rev-vdW-DF2 run on NF3 adsorbed on bare NiSi(010), in the setting Pnma, whose b is the shortest axis, coverage 0.89 per nm², intact (remark: may include a relaxation of the slab itself; the thin slab distorts; the surface is metastable, as it has a lower form; at best metastable, as a reacted form is lower in r2SCAN+rVV10) finished: length of the shortest adsorbate-to-surface N-Ni bond = 1.99 Å
r²SCAN+rVV10 run on NH2 adsorbed on bare Ni(111), coverage 1.20 per nm², intact finished: length of the shortest adsorbate-to-surface N-Ni bond = 1.92 Å, maximum adsorption-induced N–H bond length change = -0.009 Å
rev-vdW-DF2 run on Ni(iPr-amd)2 adsorbed on Ni-terminated δ-Ni2Si(100) (axes b < a < c), iPr-amd: N,N'-diisopropylacetamidinate finished: d(N_ads–Ni_surf), shortest = 1.96 Å, maximum C–C bond distance in the adsorbate = 1.54 Å, maximum Ni-N bond length within the adsorbate = 2.01 Å, maximum C-N bond length within the adsorbate = 1.50 Å